{"formula": "RbCu2Si", "sg": "Cmmm", "case": "(001) surface", "xc": "r²SCAN+rVV10", "work function [eV]": 1.8}
{"formula": "SrCN2", "sg": "I4/mcm", "xc": "r²SCAN", "magnetic moment [μB/atom]": 0.0}
{"formula": "Rh1 Sn4", "sg": "Ccce", "xc": "r²SCAN", "magnetic moment [μB/atom]": 0.0}
{"formula": "10^18.2 cm⁻³ Be-doped BP from growth at 1100 °C and anion share 0.45", "xc": "VASP (PBEsol with hybrid band edges)", "log10 of the holes per cm³": 17.96, "acceptor level [eV]": 0.0792, "log10 of the compensating charge per cm³": 13.2, "supersaturation [eV]": -0.398}